Formula  Case  Theory  Remark  Result
gas-phase reaction (CH3)3CNH2 → CH3C(CH2)CH3 + NH3  -  PBE0-D3(BJ)  the same calculation in ωB97M-V missed its lab check on main-group barriers  single-step activation enthalpy at 298 K 279.8 kJ mol⁻¹; entropy of activation at 298 K and 1 bar for a single step 7 J/(mol K)
gas-phase reaction ZnF2 + H2O → ZnF(OH) + HF  -  PBE0-D3(BJ)  not checked against measurements; the saddle lies below the separated products; the reactants first form a complex; the barrier from the reactants' complex may be much higher  enthalpy of activation at 298 K (one step, relative to separated reactants) -18.2 kJ mol⁻¹; activation entropy at 298 K and 1 bar for a single step, relative to separated reactants -124 J/(mol K)
gas-phase reaction Mo(NtBu)2(NMe2)2 → Mo(NtBu)2H(NMe2) + MeN=CH2  -  ωB97M-V//PBE0-D3(BJ)  not checked against measurements  single-step enthalpy barrier at 298 K 182.9 kJ mol⁻¹; activation Gibbs energy ΔG‡ at 298 K and 1 bar for a single step 188 kJ mol⁻¹; activation Gibbs energy ΔG‡ at 500 K and 1 bar for a single step 190 kJ mol⁻¹; activation Gibbs energy ΔG‡ at 700 K and 1 bar for a single step 192 kJ mol⁻¹
the gas-phase reaction Al(CH3)3 + Si(OH)(OSiH3)3 → Al(OSi(OSiH3)3)(CH3)2 + CH4  second reactant: a molecular model of a lone silanol; surface modeled: silica  PW6B95-D3(BJ)//ωB97X-D3(BJ)  not checked against measurements  ΔH‡(298 K) relative to separated reactants on the singlet surface -36.1 kJ mol⁻¹
gas-phase reaction Ru(C2H5)Cp(CO) + SiH3OH → RuH(OSiH3)(C2H5)Cp(CO)  second reactant: a molecular model of a lone silanol, in its smallest model; surface modeled: silica  PBE0-D3(BJ)//ωB97X-D3(BJ)  not checked against measurements  ΔH‡(298 K) relative to separated reactants on the singlet surface 77.9 kJ mol⁻¹
gas-phase reaction Cu(OiPr) → CuH + Me2CO  -  ωB97M-V//PBE0-D3(BJ)  not checked against measurements  single-step enthalpy barrier at 298 K 95.4 kJ mol⁻¹; activation Gibbs energy ΔG‡ at 298 K and 1 bar for a single step 97 kJ mol⁻¹; activation Gibbs energy ΔG‡ at 500 K and 1 bar for a single step 98 kJ mol⁻¹; activation Gibbs energy ΔG‡ at 700 K and 1 bar for a single step 98 kJ mol⁻¹
gas-phase abstraction pathway from SiH(CH3)3 + H to Si(CH3)3 + H2  -  ωB97M-V//ωB97X-D3(BJ)  this method missed its lab check on activation energies; a lower saddle may exist  enthalpy barrier at 298 K with respect to the free reactants on the doublet potential energy surface 11.0 kJ mol⁻¹
gas-phase ligand exchange RhCp(CO)2 + AlH3 → RhH(CO)2 + AlH2Cp  -  r2SCAN-D4//ωB97X-D3(BJ)  not checked against measurements; the saddle lies below the separated products; part of the path wasn't followed, so the barrier may be higher  ΔH‡(298 K) relative to separated reactants on the singlet surface -12.4 kJ mol⁻¹
the gas-phase reaction Al(CH3CH(CH2)CH3)2(EtCp) → Al(CH3CH(CH2)CH3)(EtCp)(CH3) + CH3CHCH2  -  ωB97M(2)//PBE0-D3(BJ)  the same calculation in ωB97M-V missed its lab check on main-group barriers; a bond opens before this saddle, over an unknown barrier  single-step activation enthalpy at 298 K 187.3 kJ mol⁻¹
gas-phase reaction InMe3 + H2S → InMe2(SH) + CH4  -  CCSD(T)//PBE0-D3(BJ)  not checked against measurements; the barrier from the reactants' complex may be much higher  enthalpy of activation at 298 K (one step, relative to separated reactants) 42.7 kJ mol⁻¹
vapor-phase conversion of NiCl2 and Si2H6 into NiHCl and SiH3SiH2Cl by exchange of ligands  -  r2SCAN-D4//ωB97X-D3(BJ)  not checked against measurements; the saddle lies below the separated products  transition-state enthalpy relative to the separated reactants at 298 K for the triplet pathway 19.3 kJ mol⁻¹
gas-phase reaction Al(Me-amd)(CH3)2 → AlH(CH3)2 + CH3NC(CH3)NCH2  Me-amd: N,N'-dimethylacetamidinate  rev-vdW-DF2//ωB97M-V  the same calculation in ωB97M-V missed its lab check on main-group barriers; the saddle lies below the separated products; a bond opens before this saddle, over an unknown barrier  single-step activation enthalpy at 298 K 178.2 kJ mol⁻¹